Calculations on the (100) face of tetragonal CaGa2Pt2 (space group P4/nmm) (film 4.1 angstroms in thickness) with r2SCAN+rVV10 yield a WF of 3.8 eV.
With SG4, we obtain for the (100) face of tetragonal Ge2MgSrZn (space group I-4m2) (film 6.6 angstroms in thickness) (remark: doubtful) a mean density of states in a window of roughly ±0.2 eV centred on EF of 0.475 states/eV per atom.
With PET-OMat-S (machine-learned potential), we obtain for trigonal Al8MoNiTi2 (space group P3m1) a compression modulus of 120 GPa.
Calculations on the (11-20) face of hexagonal Ag2PdSn (space group P-6m2) (film 7.5 angstroms in thickness) with DFT (r2SCAN) yield a WF of 4.4 eV.